[DFT (r2SCAN)] AlN₈Ti₇ in Fm-3m: calculated bandgap = 0.00 eV
[r2SCAN+rVV10] rock-salt tin arsenide: width of the energy window where the principal components of Re ε differ in sign = 0.00 eV, chroma C* = 1, color coordinate L* = 90, a* = -1, b* = 0.0, smallest principal plasma frequency ħω_p = 8.88 eV
[DFT (r2SCAN)] Zr3NbN4 in C2/m, (31-1) surface: surface energy per unit area = 1.47 J m-2
[hybrid DFT (HSE06)] BrCl₃CuPd in Pbam: calculated Eg (direct) = 2.44 eV
[r2SCAN+U] Al₁₈Ca₃CrO₄₈SiY₉ in P1: theoretical density = 4.32 g/cm3, signed distance to the hull of all other phases (positive above) = 21 meV/atom
[DFT (r2SCAN)] K2AuAl3Te6 in Ibam: magnetic moment per atom = 0.00 μB per atom
[r2SCAN+rVV10] ordered Mg₀.₂₅Zn₀.₇₅Sb in P2₁: volume = 25.0 A^3/atom
[DFT (r2SCAN)] cobalt monoboride (CoB) in Pnma: shear modulus μ = 164 GPa, Young's modulus (Y) = 422 GPa